With r²SCAN, we obtain for ScTi3Ni4 (space group R-3m, #166) a field gradient Vzz (Sc) of -2.59 ×10²¹ V/m², a field gradient's asymmetry (Sc) of 0.00, a quadrupole coupling size (Sc) of 13.8 MHz and a highest NQR line (Sc) of 2.96 MHz.
With r²SCAN, we obtain for CuPd2Se2 (space group Ibam) a field gradient Vzz (Cu) of 1.83 ×10²¹ V/m², a field gradient's asymmetry (Cu) of 0.32, a quadrupole coupling size (Cu) of 9.72 MHz, a highest NQR line (Cu) of 4.94 MHz, a field gradient Vzz (Se) of -2.00 ×10²¹ V/m² and a field gradient's asymmetry (Se) of 0.40.
Calculations on TiTe3O8 (space group Ia-3) with r²SCAN yield a field gradient Vzz (Ti) of -0.82 ×10²¹ V/m², a field gradient's asymmetry (Ti) of 0.00, a quadrupole coupling size (Ti) of 4.90 MHz, a highest NQR line (Ti) of 1.05 MHz, a field gradient Vzz (Te) of -49.9 ×10²¹ V/m² and a field gradient's asymmetry (Te) of 0.48.
Calculations on Ga4HCl6 (space group Pmn2_1, #31) with r2SCAN+rVV10 yield a field gradient Vzz (H) of 1.26 ×10²¹ V/m², a field gradient's asymmetry (H) of 0.01, a quadrupole coupling size (H) of 0.087 MHz and a highest NQR line (H) of 0.066 MHz.